Calculated properties

| compound | symmetry | method | result |
|---|---|---|---|
| GaSb$_4$P$_2$As$_3$ | Imm2 | DFT (PBEsol) | lowest optical phonon at the zone centre (negative if imaginary) -32.54 cm⁻¹ |
| Sn$_6$SiO$_8$ | F-43m | DFT (PBEsol) | static dielectric constant 14.2 |
| Pt$_2$CuAl | Pmmm | r2SCAN meta-GGA | density 14.51 g/cm³; mean distance to the nearest neighbour 2.633 Å; lattice constant a 2.842 Å; lattice constant b 3.422 Å; lattice constant c 5.654 Å; shortest distance from Pt to another atom 2.631 Å |
| Ba$_2$AlAu | P3m1 | DFT (PBEsol) | resistivity times mean free path, ρλ (mean over directions) 21.78 10⁻¹⁶ Ω m²; resistivity times mean free path, ρλ (in the basal plane) 18.29 10⁻¹⁶ Ω m²; resistivity times mean free path, ρλ (along c) 35.20 10⁻¹⁶ Ω m²; Poisson's ratio (Hill average) 0.413; longitudinal speed of sound in a polycrystal 1.950 km/s; transverse speed of sound in a polycrystal 0.752 km/s |